First-principles data

O vacancy with 2 added H atoms near the amorphous HfO₂/amorphous In₃GaZn₂O₈ interface, within non-crystalline HfO₂, 0.1 Å from interface no. 1 by r2SCAN (remark: one site in one model; shallow levels aren't counted; the passivant doesn't stay bonded at the defect; a nearby site is lower; a lower state of another sort isn't counted) => stable charge across the gap of amorphous In3GaZn2O8 4 e
near-interface oxygen vacancy in a-Al₂O₃/a-In₃GaZn₂O₈, distance to interface 1 = 1.1 Å, in a-In₃GaZn₂O₈, nearest neighbors 1 × Ga, 1 × In, 1 × Zn by HSE06 (remark: one site in one model; shallow levels aren't counted; a lower structure may be missing) => stable charge across the gap of amorphous In3GaZn2O8 2 e